formula & space group & functional & magnetic moment [Bohr magnetons per atom] \\
\hline
CsNi2Te3 & R-3m & r²SCAN+rVV10 & 0.00 \\
Zn$_2$Ir$_3$Nb & P$\bar{3}$m1 & r²SCAN & 0.00 \\